Crystal  System  Method  Calculated direct band gap [eV]
stannite Cu2CdGeTe4  +2% [001] uniaxial strain, lateral dimensions fixed  B1WC  0.583